Calculated properties

- Sn2Pt3S4Se6 (P3m1): r2SCAN+D3(BJ) density of states within about 0.4 eV of the Fermi level 0.153 states/eV per atom